Experimentally, V5O9 (P-1) has a band gap of 0.2 eV. At the hybrid DFT (HSE06) level, Magnéli phase V5O9 shows a Heyd–Scuseria–Ernzerhof (HSE06) energy gap E_g of 0.83 eV.